Simulation summary

Calculations on AlGa₅P₂As₄ (#25) (under +5.4% shear between [010] and [001]) with r2SCAN yield a mh* (harmonic average over directions) of 0.194 m₀, a strain energy Es of 12.64 meV atom⁻¹ and a shear stress τ of 3.421 GPa.